RPBE//rev-vdW-DF2 predicts that the reaction Cu(CH₃CH(CH₂)NC(CH₃)NCH(CH₃)CH₃)* → Cu* + CH₃CH(CH₂)NC(CH₃)NCH(CH₃)CH₃* on Al-terminated θ-CuAl₂(001) (remark: the saddle has no imaginary mode on a rigid slab; the surface itself rearranges) has an activation barrier from the adsorbed reactant of 0.75 eV.